Computed values

RuSi (ruthenium silicide) (Pm-3m), fully relaxed (112)[-1-11] shear deformation by r2SCAN (remark: past the first instability in r2SCAN) => shortest Ru-Ru distance (among the unstrained crystal's neighbours, at the highest stress) 2.81 Å, longest Ru-Ru distance (among the unstrained crystal's neighbours, at the highest stress) 3.23 Å, shortest Si-Si distance (among the unstrained crystal's neighbours, at the highest stress) 2.81 Å, longest Si-Si distance (among the unstrained crystal's neighbours, at the highest stress) 3.23 Å, shortest Ru-Si distance (among the unstrained crystal's neighbours, at the highest stress) 2.43 Å, longest Ru-Si distance (among the unstrained crystal's neighbours, at the highest stress) 2.66 Å
Ru (Fm-3m), in shear on (111) along [1-10], other stresses relaxed by r2SCAN (remark: past the first instability in r2SCAN) => shortest Ru-Ru distance (among the unstrained crystal's neighbours, at the highest stress) 2.55 Å, longest Ru-Ru distance (among the unstrained crystal's neighbours, at the highest stress) 2.96 Å